We ran PBE on mercuric selenide (HgSe) (space group P3221) (remark: doubtful) and found that its theoretical minimum direct band gap is 1.138 eV. Experiment gives HgSe (F-43m) a band gap of 0.0 eV (zero-gap material).
We ran PBE on InPS4 (space group I-4) (+3% axial strain in the [001] direction) and found that its elastic strain energy is 1.167 meV/atom and its uniaxial stress (tension positive) is 0.480 GPa.
We ran PBE on In3Al4P5As2 (space group Cm) (under +1.2% shear between [001] and [010]) and found that its conduction-band effective mass is 0.11 m0.
We ran LDA on Si3C2Ge (space group I-4m2) (remark: without LO-TO splitting) and found that its highest-frequency Γ mode without LO–TO splitting is 745 cm^-1.